Calculated properties

4H-SiC, vanadium incorporated on the silicon sublattice neighboring a carbon vacancy, 4H polytype, charge 0, spin 1/2, on the hexagonal site of C and the hexagonal site of Si, about Cs symmetry, nucleus: Si with 4 C at 1.87 to 1.89 Å, 5.17 Å from the atom with the most spin, mean of 2 alike; r2SCAN on HSE06 geometries (remark: the isotropic part lacks core polarization); isotropic hyperfine constant a(²⁹Si): 14.1 MHz; anisotropic ²⁹Si hyperfine constant b (A∥ = a + 2b): 1.09 MHz